Computed values

Within TASK, V_O defect in the interface region of a-HfO2 on a-InGa3Zn2O8 (0.7 Å into the amorphous InGa3Zn2O8 from interface 2, at a site bonded to 1 Ga + 1 Hf + 1 Zn) (remark: one site in one model; not converged with the cell's size; a lower structure may be missing; the same calculation in HSE06 missed its lab check) is found to have an effective correlation energy U (charge +1) of -1.57 eV. an interstitial O2 molecule in amorphous In-Ga oxide (In:Ga = 1:2) (at a site beside a void where it rests at charge 0 as a triplet O2 molecule, with O bonded to no metal, and O bonded to no metal) was studied in DD-PBE0 (remark: a learned potential made the glass; not checked against measurements, and a related check on crystals missed; one site in one model), where its effective correlation energy U equals 0.31 eV. Within DD-PBE0, O interstitial in amorphous Ga-Zn-O (Ga:Zn = 5:1) (at a site where it rests at charge 0 as a peroxide ion, with O bonded to Zn at 2.05 Å, Ga at 2.11 Å, Ga at 2.34 Å, and O bonded to Ga at 1.83 Å) (remark: a learned potential made the glass; not checked against measurements, and a related check on crystals missed; a single hole may be bound too weakly; one site in one model) is found to have an effective correlation energy U of -0.61 eV. Within HISS, an O vacancy near the interface of SiO2 on Si0.75Ge0.25(001) strained to Si (2.1 Å into the amorphous SiO2 from interface 2, at a site bonded to 2 Si) (remark: one site in one model; the same calculation in HSE06 missed its lab check) is found to have an effective correlation energy U (charge +1) of -1.52 eV. an O vacancy near the interface of HfO2/SiO2 on Si(001) (1.1 Å into the amorphous HfO2 from interface 2, the first interface of SiO2 with HfO2, at a site bonded to 3 Hf) was studied in HSE06 (remark: one site in one model; not converged with the cell's size; a lower structure may be missing; this method missed its lab check), where its effective correlation energy U (charge +1) equals -0.10 eV. a single O2 molecule in an interstitial position in amorphous 1:5 In-Zn oxide (at a site beside a void where it rests at charge 0 as a triplet O2 molecule, with O bonded to In at 2.62 Å, and O bonded to Zn at 2.44 Å) was studied in r2SCAN (remark: a learned potential made the glass; not checked against measurements, and a related check on crystals missed; one site in one model; includes a lasting rearrangement of the glass), where its effective correlation energy U equals 0.85 eV. Within HISS, an interstitial O2 molecule in amorphous InGaZnO4 (at a site beside a void where it rests at charge 0 as a triplet O2 molecule, with O bonded to no metal, and O bonded to no metal) (remark: a learned potential made the glass; not checked against measurements, and a related check on crystals missed; one site in one model; includes a lasting rearrangement of the glass) is found to have an effective correlation energy U of 0.84 eV. N occupying the oxygen site in a-Ga2O3 (at an O site originally bonded to Ga at 1.83 Å, Ga at 1.91 Å, Ga at 1.92 Å) was studied in HSE06 (relaxed in HSE06) (remark: a learned potential made the glass; not checked against measurements, and a related check on crystals missed; one site in one model), where its effective correlation energy U equals 0.69 eV. interstitial H near the Si3N4/GaN interfaces on both polar faces (0.0 Å into the amorphous Si3N4 from interface 2, the N face, (000-1), of GaN against Si3N4, bonded to 1 N at charge +1, bonded to 1 N at charge -1) was studied in TASK (remark: one site in one model; the defect moves or rebonds away from this site; the H stays a proton, with its electrons on the stack's own atoms; the same calculation in HSE06 missed its lab check), where its effective correlation energy U (charge 0) equals -2.56 eV. Within DD-PBE0, N on O's site in amorphous In-Ga-Zn oxide (In:Ga:Zn = 2:3:1) (at an O site originally bonded to Ga at 1.86 Å, In at 2.05 Å, Ga at 2.23 Å) (remark: a learned potential made the glass; not checked against measurements, and a related check on crystals missed; a single hole may be bound too weakly; one site in one model; may include the glass's own relaxation) is found to have an effective correlation energy U of -0.49 eV. O interstitial in amorphous Ga-Zn-O (Ga:Zn = 2:1) (at a site where it rests at charge 0 as a peroxide ion, with O bonded to Ga at 1.92 Å, Zn at 1.96 Å, and O bonded to Ga at 1.87 Å) was studied in HSE06 (remark: a learned potential made the glass; not checked against measurements, and a related check on crystals missed; a single hole may be bound too weakly; one site in one model; a lower form of another sort isn't counted), where its effective correlation energy U equals -0.50 eV. Within r2SCAN+rVV10, an S vacancy near the interface of amorphous HfO2 on monolayer MoS2 (1.5 Å into the monolayer MoS2 from interface 2, at a site bonded to 3 Mo) (remark: one site in one model; a broken-symmetry spin state; the same calculation in HSE06 missed its lab check) is found to have an effective correlation energy U (charge -1) of 0.51 eV. Within HISS, a vacant O site near the interface of (001)-oriented monoclinic HfO2 on amorphous SiO2 (1.7 Å into the monoclinic HfO2 from interface 2, at a site bonded to 3 Hf) (remark: one site in one model; the same calculation in HSE06 missed its lab check) is found to have an effective correlation energy U (charge 0) of 1.58 eV and an effective correlation energy U (charge -1) of -0.07 eV. Within HISS, C_i near the SiO2/4H-SiC interface, polar (0001) and (000-1) faces (6.8 Å into the 4H-SiC from interface 1, the Si face, (0001), of 4H-SiC against SiO2, bonded to 1 C + 2 Si at charge +2, bonded to 1 C + 3 Si at charge -2) (remark: one site in one model; the same calculation in HSE06 missed its lab check) is found to have an effective correlation energy U (charge 0) of 0.89 eV and an effective correlation energy U (charge -1) of 0.47 eV. V_O defect in the interface region of a-Al2O3 on a-InGaZn4O7 (6.4 Å into the amorphous InGaZn4O7 from interface 1, at a site bonded to 1 Ga + 1 In + 2 Zn) was studied in HISS (remark: one site in one model; not converged with the cell's size; a lower structure may be missing; the same calculation in HSE06 missed its lab check), where its effective correlation energy U (charge +1) equals -0.65 eV. a Ga dangling bond with two As and one O back-bond near the Al2O3/Ga-terminated GaAs(001) interface (0.5 Å into the GaAs from interface 2, the lower cation-terminated (001) face of GaAs against Al2O3) was studied in HSE06 (remark: one site in one model; this method failed its lab check on Si and SiC), where its effective correlation energy U (charge 0) equals 0.19 eV. V_O defect in the interface region of a-Al2O3 on a-In3GaZn2O8 (0.4 Å into the amorphous Al2O3 from interface 2, at a site bonded to 2 Al + 2 Zn) was studied in HSE06 (remark: one site in one model; a lower structure may be missing; this method missed its lab check), where its effective correlation energy U (charge +1) equals -2.22 eV. V_O near the Al2O3/Al0.25Ga0.75N(0001) interface (2.7 Å into the amorphous Al2O3 from interface 1, the Ga face, (0001), of Al0.25Ga0.75N against Al2O3, at a site bonded to 4 Al) was studied in TASK (remark: one site in one model; includes a wider rearrangement of the stack; not converged with the cell's size; a lower structure may be missing; the same calculation in HSE06 missed its lab check), where its effective correlation energy U (charge +1) equals -1.34 eV. Within HISS, H_i in the interfacial region of Si4O5N2 on Si(001) (0.4 Å into the Si from interface 2, bonded to 1 Si at charge +1, bonded to 1 Si at charge -1) (remark: one site in one model; the same calculation in HSE06 missed its lab check) is found to have an effective correlation energy U (charge 0) of 0.23 eV. Within HSE06, a Ge dangling bond with mixed back-bonding (two Si, one Ge) near SiO2-covered relaxed Si0.25Ge0.75(001) (0.9 Å into the Si0.25Ge0.75 from interface 1) (remark: one site in one model; this method failed its lab check on Si and SiC) is found to have an effective correlation energy U (charge 0) of 0.65 eV. Within HISS, H at an interstitial site near the interface between the WSe2 monolayer and its amorphous HfO2 overlayer (0.3 Å into the monolayer WSe2 from interface 1, bonded to 1 O at charge +1, bonded to 1 Hf at charge -1) (remark: one site in one model; its depth differs with its charge; the same calculation in HSE06 missed its lab check) is found to have an effective correlation energy U (charge 0) of -3.01 eV. Within HSE06 (relaxed in HSE06), nitrogen substituting for oxygen in amorphous indium gallium zinc oxide (In:Ga:Zn = 1:2:1) (at an O site originally bonded to Ga at 1.82 Å, Ga at 1.85 Å, Ga at 2.09 Å) (remark: a learned potential made the glass; not checked against measurements, and a related check on crystals missed; one site in one model; includes a lasting rearrangement of the glass) is found to have an effective correlation energy U of -0.73 eV. H_i in the interfacial region of HfO2 on Si(001) (0.3 Å into the Si from interface 1, the upper (001) face of Si against HfO2, bonded to 1 O at charge +1, bonded to 2 Hf at charge -1) was studied in HISS (remark: one site in one model; a lower state of another sort isn't counted; its depth differs with its charge; the same calculation in HSE06 missed its lab check), where its effective correlation energy U (charge 0) equals -3.60 eV. Within HSE06, oxygen interstitial defect in amorphous In-Ga-Zn oxide of metal composition In:Ga:Zn = 3:2:1 (at a site where it rests at charge 0 as a peroxide ion, with O bonded to Ga at 1.93 Å, In at 2.28 Å, and O bonded to In at 2.25 Å) (remark: a learned potential made the glass; not checked against measurements, and a related check on crystals missed; a single hole may be bound too weakly; one site in one model; includes a lasting rearrangement of the glass; a lower form of another sort isn't counted) is found to have an effective correlation energy U of -1.91 eV. Within DD-PBE0, nitrogen substituting for oxygen in amorphous indium gallium zinc oxide (In:Ga:Zn = 4:1:1) (at an O site originally bonded to Ga at 1.85 Å, Ga at 1.87 Å, In at 2.13 Å) (remark: a learned potential made the glass; not checked against measurements, and a related check on crystals missed; a single hole may be bound too weakly; one site in one model) is found to have an effective correlation energy U of 0.83 eV. Within r2SCAN, O interstitial in amorphous In-Ga-O (In:Ga = 2:1) (at a site where it rests at charge 0 as a peroxide ion, with O bonded to Ga at 1.90 Å, In at 2.28 Å, and O bonded to Ga at 1.89 Å, In at 2.48 Å) (remark: a learned potential made the glass; not checked against measurements, and a related check on crystals missed; a single hole may be bound too weakly; one site in one model; a lower form of another sort isn't counted) is found to have an effective correlation energy U of -0.24 eV. Within HSE06 (relaxed in HSE06), nitrogen substituting for oxygen in amorphous indium gallium zinc oxide (In:Ga:Zn = 5:1:6) (at an O site originally bonded to Ga at 1.83 Å, Zn at 1.90 Å, In at 2.20 Å) (remark: a learned potential made the glass; not checked against measurements, and a related check on crystals missed; one site in one model) is found to have an effective correlation energy U of 0.04 eV. Within r2SCAN, a Si vacancy near the interface of pseudomorphic Si0.5Ge0.5 on Si(001) (3.4 Å into the Si from interface 1, at a site bonded to 4 Si) (remark: one site in one model; the defect moves or rebonds away from this site; the same calculation in HSE06 missed its lab check) is found to have an effective correlation energy U (charge 0) of 0.34 eV and an effective correlation energy U (charge -1) of 0.14 eV. N on O's site in amorphous In-Ga oxide (In:Ga = 1:1) (mean over sites) was studied in HSE06 (remark: a learned potential made the glass; not checked against measurements, and a related check on crystals missed; a single hole may be bound too weakly), where its effective correlation energy U equals -0.24 eV. Within r2SCAN, a defect of charge +2 consisting of holes self-trapped as a peroxide in an amorphous oxide of indium, gallium and zinc in the atomic ratio 1:1:4 (on atoms within a few Å of an O site at the top of the valence band, originally bonded to Zn at 1.93 Å, Zn at 1.98 Å, Zn at 2.00 Å, Zn at 2.04 Å) (remark: a learned potential made the glass; not checked against measurements, and a related check on crystals missed; a single hole may be bound too weakly; one site in one model; a lower form of another sort isn't counted; the holes would rather be in the valence band) is found to have an effective correlation energy U of -0.27 eV. Within DD-PBE0, N on O's site in amorphous In2O3 (at an O site originally bonded to In at 2.10 Å, In at 2.18 Å, In at 2.21 Å, In at 2.22 Å) (remark: a learned potential made the glass; not checked against measurements, and a related check on crystals missed; a single hole may be bound too weakly; one site in one model) is found to have an effective correlation energy U of -0.53 eV. Within HISS, oxygen interstitial defect in amorphous In-Ga-Zn oxide of metal composition In:Ga:Zn = 4:2:3 (at a site where it rests at charge 0 as a peroxide ion, with O bonded to Ga at 1.89 Å, Zn at 2.09 Å, and O bonded to Ga at 2.05 Å, Zn at 2.25 Å, In at 2.40 Å) (remark: a learned potential made the glass; not checked against measurements, and a related check on crystals missed; a single hole may be bound too weakly; one site in one model) is found to have an effective correlation energy U of -1.70 eV.